Calculated properties

orthorhombic ordered Hf₀.₅Zr₀.₂₅Ti₀.₂₅O₂ in Pmm2, nitrogen-for-oxygen substitution (site 6 of 8), 12.5% N-doped by PBEsol+U => net spin moment of the cell 1 μB, largest spin moment on one atom 0.599 μB
orthorhombic ordered Mg₀.₂₅Zn₀.₇₅O in Amm2, (010) surface, film 7.9 angstroms in thickness by PBE+D3 => electron affinity 5.80 eV